DFT results

Sc3Au2Al4 (#12) | r2SCAN | electrons per atom (filled shells, Sc 3d) 1.9 | band centre from the Fermi level (filled shells, Sc 3d) -1.98 eV | electrons per atom (filled shells, Au 5d) 9.5 | band centre from the Fermi level (filled shells, Au 5d) -5.49 eV | electrons per atom (filled shells, Al 3p) 2.5 | band centre from the Fermi level (filled shells, Al 3p) -3.04 eV
FrK(ClO4)2 (R-3m) | r2SCAN | electrons per atom (filled shells, K 3p) 6.0 | band centre from the valence band top (filled shells, K 3p) -10.51 eV | electrons per atom (filled shells, Cl 3p) 1.4 | band centre from the valence band top (filled shells, Cl 3p) -6.96 eV | electrons per atom (filled shells, O 2p) 4.7 | band centre from the valence band top (filled shells, O 2p) -2.47 eV
HgS (mercury sulfide) (#59) | r2SCAN+rVV10 | electrons per atom (filled shells, Hg 5d) 9.9 | band centre from the valence band top (filled shells, Hg 5d) -6.63 eV | electrons per atom (filled shells, S 3p) 5.0 | band centre from the valence band top (filled shells, S 3p) -2.64 eV
Sr6Au3P (#14) | r2SCAN | electrons per atom (filled shells, Au 5d) 9.9 | band centre from the Fermi level (filled shells, Au 5d) -4.52 eV | electrons per atom (filled shells, P 3p) 5.0 | band centre from the Fermi level (filled shells, P 3p) -2.09 eV
K2CaThF8 (#119) | r2SCAN | electrons per atom (filled shells, K 3p) 6.0 | band centre from the valence band top (filled shells, K 3p) -8.71 eV | electrons per atom (filled shells, Th 6d) 1.1 | band centre from the valence band top (filled shells, Th 6d) -2.09 eV | electrons per atom (filled shells, Th 5f) 0.6 | band centre from the valence band top (filled shells, Th 5f) -1.14 eV
NaBa4F10 (#12) | r2SCAN | electrons per atom (filled shells, Ba 5p) 5.9 | band centre from the valence band top (filled shells, Ba 5p) -8.04 eV | electrons per atom (filled shells, F 2p) 5.8 | band centre from the valence band top (filled shells, F 2p) -0.70 eV
AgSnBr3 (#11) | r2SCAN+rVV10 | electrons per atom (filled shells, Ag 4d) 9.9 | band centre from the valence band top (filled shells, Ag 4d) -2.25 eV | electrons per atom (filled shells, Sn 5s) 1.9 | band centre from the valence band top (filled shells, Sn 5s) -5.12 eV | electrons per atom (filled shells, Sn 5p) 1.5 | electrons per atom (filled shells, Br 4p) 5.4
C18H20N6O10 (#5) | r2SCAN+rVV10 | electrons per atom (filled shells, N 2p) 2.9 | band centre from the valence band top (filled shells, N 2p) -5.86 eV
Ba2Hg3Pd7O14 (C2/m) | r2SCAN | electrons per atom (filled shells, Ba 5p) 5.9 | band centre from the Fermi level (filled shells, Ba 5p) -12.01 eV | electrons per atom (filled shells, Hg 5d) 9.8 | band centre from the Fermi level (filled shells, Hg 5d) -7.11 eV | electrons per atom (filled shells, Pd 4d) 8.3 | band centre from the Fermi level (filled shells, Pd 4d) -3.79 eV
Sc3Au4Zn2Ga2 (#164) | r2SCAN | electrons per atom (filled shells, Sc 3d) 1.9 | band centre from the Fermi level (filled shells, Sc 3d) -2.34 eV | electrons per atom (filled shells, Au 5d) 9.6 | band centre from the Fermi level (filled shells, Au 5d) -5.32 eV | electrons per atom (filled shells, Zn 3d) 10 | band centre from the Fermi level (filled shells, Zn 3d) -7.43 eV
La2ZnMnO6 (#148) | r2SCAN+U | electrons per atom (filled shells, La 5d) 1.1 | band centre from the valence band top (filled shells, La 5d) -2.64 eV | electrons per atom (filled shells, La 4f) 0.2 | band centre from the valence band top (filled shells, La 4f) -1.76 eV | electrons per atom (filled shells, Zn 3d) 9.9 | band centre from the valence band top (filled shells, Zn 3d) -4.46 eV
LaAlO3 (C2/c) | r2SCAN | electrons per atom (filled shells, O 2p) 5.0 | band centre from the valence band top (filled shells, O 2p) -1.64 eV
FeCu3Zn4 (#123) | r2SCAN | electrons per atom (filled shells, Fe 3d) 6.9 | band centre from the Fermi level (filled shells, Fe 3d) -2.73 eV | electrons per atom (filled shells, Cu 3d) 9.8 | band centre from the Fermi level (filled shells, Cu 3d) -3.41 eV | electrons per atom (filled shells, Zn 3d) 10 | band centre from the Fermi level (filled shells, Zn 3d) -7.76 eV
Ca4As3 (#55) | r2SCAN+rVV10 | electrons per atom (filled shells, As 4s) 1.8 | band centre from the valence band top (filled shells, As 4s) -9.67 eV | electrons per atom (filled shells, As 4p) 4.8 | band centre from the valence band top (filled shells, As 4p) -1.66 eV
Ba2Zn6Ge3 (#189) | r2SCAN | electrons per atom (filled shells, Ge 4p) 4.1 | band centre from the Fermi level (filled shells, Ge 4p) -2.59 eV
FrAmS2 (#166) | r2SCAN+rVV10 | electrons per atom (filled shells, Am 6d) 1.9 | electrons per atom (filled shells, Am 5f) 6.4 | band centre from the Fermi level (filled shells, Am 5f) -0.96 eV | electrons per atom (filled shells, S 3p) 4.7 | band centre from the Fermi level (filled shells, S 3p) -2.51 eV